Computed values

| Compound | Space group | Method | Result |
|---|---|---|---|
| Be₂GaF₇ | P2₁ | DFT-PBE | magnetic moment per atom 0.00 Bohr magnetons per atom |
| MoRuP | P6̄2m | DFT (r2SCAN) | B0 273 GPa |
| B2 NdCd | - | DFT-PBEsol | V/N 27.1 Å3/atom |
| LaBeCl₅ | C2/c | r²SCAN+rVV10 | calculated bandgap energy 4.23 eV |